Simulation summary

| Compound | Case | Method | Remark | Vbi at D = 0 (top electron barrier minus bottom) [V] |
|---|---|---|---|---|
| W/o-ZrO₂/W stack in short circuit ((001)-oriented Pca2_1 film, (110)-oriented metal) | 8 cation planes thick, bcc W strained to fit the film, abrupt single-domain model, polarization counted from cubic fluorite, with 1/2 O removed and 1/2 N added for each outermost cation at its top interface | RPBE on r2SCAN+rVV10 geometries | not checked against measurements; such voltages were far off in lab checks, mostly with the wrong sign | -0.28 |
| short-circuited RuO₂(100)/Pca2_1-Hf₀.₅Zr₀.₅O₂(001)/RuO₂(100) heterostructure with each electrode terminated by its O plane | 8 cation planes thick, ordered alloy, rutile RuO2 strained to fit the film, abrupt single-domain model, polarization counted from cubic fluorite, with 1 O removed for each outermost cation at its top interface | TASK on r2SCAN+rVV10 geometries | not checked against measurements; an electrode reconstructed; sensitive to spin; such voltages were far off in lab checks, mostly with the wrong sign | -0.58 |
| shorted capacitor of polar (Pca21) Hf0.5Zr0.5O2 (001) on Ti-ended TiN(111) and under W(110) | 8 cation planes thick, ordered alloy, rock-salt TiN and bcc W strained to fit the film, abrupt single-domain model, polarization counted from cubic fluorite | TASK on r2SCAN+rVV10 geometries | not checked against measurements; such voltages were far off in lab checks, mostly with the wrong sign | 1.12 |
| W/o-Hf₀.₅Zr₀.₅O₂/W stack in short circuit ((001)-oriented Pca2_1 film, (110)-oriented metal) | 8 cation planes thick, ordered alloy, bcc W strained to fit the film, abrupt single-domain model, polarization counted from cubic fluorite, with Sc in place of all the outermost cations and 1/2 O removed for each outermost cation at its top interface | TASK on r2SCAN+rVV10 geometries | not checked against measurements; such voltages were far off in lab checks, mostly with the wrong sign | -0.18 |